DFT results

1. potassium lithium copper fluoride K3LiCu2F9 (P-3m1): r2SCAN shifted to the HSE06 gap α_dir(589 nm) 12 per μm, theoretical maximum power conversion efficiency of a 0.5 μm thick solar cell from direct absorption 18.4 %
2. cerium silver bromide CeAgBr6 (P-1): r2SCAN+rVV10 shifted to the HSE06 gap α_dir(589 nm) 16 per μm